Computed values

* intermetallic Y3Rh2AgIn3 (No. 189): PET-OMAD-S (machine-learned potential) incompressibility 91 GPa